Q: What does DD-PBE0 give for H_i in amorphous InGaZnO4 generated with a cooling rate of 270 K/ps (model 8 (168 atoms/cell), Fermi level at EC, reservoir ½H2) (remark: a learned potential made the glass; the activation energy is too high, to judge by measurements)?
A: The lowest formation energy plus long-range migration barrier (charge +1) is 0.43 eV.